Calculated properties

r²SCAN gives SnCu2Se2S in Cmc21 a Cu 3d PDOS at E_F (states/eV/Cu atom) of 0.007, a Sn 5s PDOS at E_F (states/eV/Sn atom) of 0.00, a Sn 5p PDOS at E_F (states/eV/Sn atom) of 0.001, a Se 4p PDOS at E_F (states/eV/Se atom) of 0.007 and a S 3p PDOS at E_F (states/eV/S atom) of 0.004.
r²SCAN predicts that GaPdNi in P4/nmm has a V/N of 13 Å3/atom.